When the (102) facet of BeSiAsP (I2₁2₁2₁, orthorhombic) is calculated with r2SCAN, the surface energy per unit area is 1.14 J m-2.